Calculated properties

the gas-phase ligand exchange ZrH2Cl2 + SiH4 → ZrH3Cl + SiH3Cl / transition-state theory with Eckart tunneling on r2SCAN-D4//ωB97X-D3(BJ) (remark: not checked against measurements) / log10 of the high-pressure-limit rate constant (cm³ molecule⁻¹ s⁻¹) at 100 °C: -28.4 / log10 of the high-pressure-limit rate constant (cm³ molecule⁻¹ s⁻¹) at 200 °C: -24.6 / log10 of the high-pressure-limit rate constant (cm³ molecule⁻¹ s⁻¹) at 300 °C: -22.6 / log10 of the high-pressure-limit rate constant (cm³ molecule⁻¹ s⁻¹) at 400 °C: -21.2
amorphous InGaZnO4 with 6.9 OH/nm², loss peak (mostly the antisymmetric C-H stretch of CH3 bonded to N; the lower in wavenumber of 2 such) in the infrared difference spectrum (after less before, reacting groups only, field normal to the surface, 20 cm-1 line width) of the step O-H* + O-SiMe2(NMe2)* → (O)2SiMe2* + HNMe2 (earlier: SiMe2(NMe2)2 binds at O-H and loses NMe2 as HNMe2), 1.2 nm² surface cell / r2SCAN+rVV10 (remark: such values missed their lab check in r2SCAN+rVV10; one small patch, and a learned potential made the glass; the product may have lower forms) / harmonic frequency ω: 3025 1/cm
H_i in a-In-Sn-O (In:Sn = 5:1), site-averaged value / HSE06 + transition-state theory with r2SCAN prefactors (remark: a learned potential made the glass; not checked against measurements) / order of magnitude (log10) of the per-second rate at which the proton moves to another O by its lowest-barrier hop at 100 °C, charge state +1: 5.5 / order of magnitude (log10) of the per-second rate at which the proton moves to another O by its lowest-barrier hop at 250 °C, charge state +1: 7.6 / order of magnitude (log10) of the per-second rate at which the proton moves to another O by its lowest-barrier hop at 400 °C, charge state +1: 8.7
single Hf atom on free-standing ML 1T-HfS2 with a top-bottom S vacancy pair at the shortest possible separation, initial adsorption site, periodic layer of 46 atoms per supercell / r2SCAN+rVV10 / E_HOMO vs. vacuum level on the side with the atom: -4.64 eV / ε_LUMO relative to E_vac on the atom's side: -4.25 eV